Computed values

When hexagonal PdNiSi in P-62m, hexagonal (+4.5% uniaxial strain along [0001], other dimensions held) is calculated with GGA-PBEsol, the density of states N(E) averaged over approximately E_F ± 0.2 eV is 0.273 states/eV per atom and the uniaxial stress (+ tensile, − compressive) is 9.621 GPa.
We ran RPBE on Cu3Bi3Sn2 in P4mm (on the lattice of Cu3In3Sn2) (remark: doubtful) and found that its density of states N(E) averaged over approximately E_F ± 0.2 eV is 0.445 states/eV per atom.
We ran r²SCAN on orthorhombic ordered Ta₀.₅Nb₀.₅P in Pmm2, orthorhombic (-1% biaxial strain in the (010) plane) and found that its density of states N(E) averaged over approximately E_F ± 0.2 eV is 0.096 states/eV per atom, its elastic strain energy is 3.588 meV/atom and its average in-plane stress (tensile positive) is -3.510 GPa.
We ran r²SCAN on D022 VAl₃ in I4/mmm, tetragonal (+3.6% biaxial strain in the (001) plane, other dimensions held) and found that its density of states N(E) averaged over approximately E_F ± 0.2 eV is 0.234 states/eV per atom, its average v_F is 1.936 10⁵ m/s, its elastic strain energy is 36.69 meV/atom and its average in-plane stress (tensile positive) is 10.46 GPa.